DFT results

Q: What does HSE06 on r2SCAN geometries give for an In atom (bonded to 5 O; 3.55 Å from the defect) at interstitial H (charge +1; as a hydroxyl; nearest metals Zn at 2.4 Å, In at 2.8 Å, In at 2.8 Å, In at 2.9 Å and In at 3.2 Å) in amorphous InZnO_x (In/Zn = 2/1) (remark: such values missed their lab check, which had only other elements; a learned potential made the glass)?
A: The ¹¹⁵In quadrupolar coupling constant C_Q is 118 MHz.